PBE+D3(BJ) gives trigonal Te (remark: doubtful) a C44 of 51.39 GPa and a Poisson's ratio (Hill) of 0.230. In experiments on it, the C44 is 30.94 GPa (trigonal, single crystal, 298 K) and the Poisson's ratio is 0.33 (hexagonal). GFN1-xTB (tight binding) gives rhombohedral Al3As3Ga2P2 [No. 160] a C44 of 28.02 GPa. EAM (force field) predicts that tetragonal Co3Fe2Ni3 [No. 99] has a C44 of 107.3 GPa. SevenNet-0 (machine-learned potential) predicts that tetragonal Ba6GeO2Sn [No. 123] has a C44 of 15.84 GPa, a Poisson's ratio (Hill) of 0.314, a polycrystalline longitudinal sound velocity of 3.356 km s⁻¹, an isotropic aggregate VS of 1.747 km s⁻¹ and a ΘD (elastic) of 181.1 K. SevenNet-0 (machine-learned potential) gives trigonal Cs5F6Rb [No. 164] a C44 of 11.66 GPa. EAM (force field) predicts that tetragonal CoFe2Ni [No. 123] has a C44 of 97.54 GPa. PET-OMat-S (machine-learned potential) gives rhombohedral Co8NbTa3 [No. 160] a C44 of 107.8 GPa, a Poisson's ratio (Hill) of 0.270, a polycrystalline longitudinal sound velocity of 5.492 km s⁻¹, an isotropic aggregate VS of 3.081 km s⁻¹ and a ΘD (elastic) of 438.3 K. PET-OMAD-S (machine-learned potential) gives hexagonal N3V2W [No. 190] a C44 of 232.1 GPa, a Poisson's ratio (Hill) of 0.224, a polycrystalline longitudinal sound velocity of 7.929 km s⁻¹, an isotropic aggregate VS of 4.728 km s⁻¹ and a ΘD (elastic) of 750.1 K.